formula & space group & case & theory & result \\
\hline
KCuMgSiS$_{4}$ & Pc & (10$\bar{1}$) face & DFT (r2SCAN) & surface energy 0.3 J/m2 \\
RbNbO$_{3}$ & R3m & - & r2SCAN, of the electrons alone, at long wavelengths & birefringence 0.135; refractive index 2.163 \\
Sc$_{3}$Se$_{3}$S & I4$_{1}$32 & - & DFT (r2SCAN) & calculated band gap 0.0 eV \\
Sn$_{2}$SbTe$_{2}$ & R$\bar{3}$m & - & r2SCAN+rVV10 & net moment 0.0 μB/atom \\
MgSn$_{6}$Ge$_{7}$Te$_{14}$ & R3 & - & r2SCAN+rVV10 & net moment 0.0 μB/atom \\
ordered Hf$_{0.5}$Ti$_{0.5}$B & Pmc2$_{1}$ & - & DFT (r2SCAN) & shear modulus 181 GPa; Young's modulus 420 GPa \\
KTaO$_{2}$ & P6$_{3}$/mmc & - & DFT (r2SCAN) & energy of formation -2.3 eV/atom \\
RbLuF$_{4}$ & P2$_{1}$/m & - & r2SCAN, harmonic & lowest optical phonon at Γ (negative if imaginary) by r2SCAN 17 cm⁻¹; highest phonon at Γ without the LO shift by r2SCAN 460 cm⁻¹; lowest phonon among the waves that double the cell (negative if imaginary) by r2SCAN -32 cm⁻¹; most imaginary phonon (negative, or 0 if there is none) by r2SCAN -32 cm⁻¹; top of the phonon spectrum by r2SCAN 526 cm⁻¹ \\
SiSe$_{2}$ & Ibam & - & HSE06+D3 & net moment 0.0 μB/atom \\
TiFe$_{8}$Ru$_{2}$Si$_{9}$ & R$\bar{3}$m & (0001) face, spin polarization neglected & DFT (PBEsol) & surface energy 2.3 J/m2 \\
TiNb3O & P4/nmm & - & DFT (PBEsol) & bulk modulus 195 GPa \\
ZnIn$_{2}$SnO$_{6}$ & R3 & - & hybrid DFT (HSE06) & calculated least direct gap 3.02 eV; density 7.05 g/cm³ \\
Ni$_{5}$SbTe$_{2}$ & I4/mmm & - & r2SCAN+rVV10 & energy of formation -0.2 eV/atom \\
ordered Ga$_{0.5}$Al$_{0.5}$BO$_{3}$ & R$\bar{3}$ & - & DFT (r2SCAN) & energy of formation -2.6 eV/atom \\
SrBeI$_{4}$ & Pnma & - & r2SCAN+rVV10 & energy of formation -1.2 eV/atom \\
pyrite-type MgTe$_{2}$ & - & temperature: 300 & derived from AMSET without the carriers' screening of phonons (r2SCAN's bands fitted to HSE06's, with spin-orbit coupling), and from the phonons' Boltzmann equation (r2SCAN+rVV10) & peak figure of merit with holes at 600 K for the lattice scaled from 300 K 0.7 \\